Calculated properties

Compound  Space group  Functional  Cluster-expansion ordering energy based on a machine-learned interatomic potential [meV atom⁻¹]
spinel MnFe2O4  Fd-3m  PET-OMATPES, in a cluster expansion on structures that the potential relaxed and DFT didn't  -20